Calculated properties

transition-state theory on r2SCAN+rVV10 run on F/NH-terminated amorphous Si3N4 (4.3 F nm⁻², 4.3 NH nm⁻²), reaction F* + Hf(NMe2)4 → NMe2* + HfF(NMe2)3 (Hf(NMe2)4 = tetrakis(dimethylamido)hafnium), 1.16 nm² cell, gas at 10 Pa (remark: this method missed its lab check on sticking probabilities; its edge-sharing tetrahedra may be unusually reactive; one patch of a glass that a learned potential made; the slab has a lower form; with estimated vibrations) finished: log10(A / s⁻¹) for the reaction from the adsorbed state at 250 °C = 12.7, log10 of the forward rate constant from the adsorbed state (s⁻¹) at 250 °C = 2.8
transition-state theory on r2SCAN+rVV10 run on a-SiO2 (4.1 OH/nm²), reaction [C4H7O2]* + MoCl5 → Cl* + [C4H7O2]MoCl4 at a full inhibitor layer of butanoic acid (bound by nPrCOOH + OH* → C4H7O2* + H2O; 3.4 per nm²), less one molecule per cell,, 1.45 nm² cell, gas at 10 Pa (remark: not checked against measurements; one patch of a glass that a learned potential made; the slab has a lower form; with estimated vibrations) finished: log10(A / s⁻¹) for the reaction from the adsorbed state at 400 °C = 13.2, log10 of the forward rate constant from the adsorbed state (s⁻¹) at 400 °C = -1.4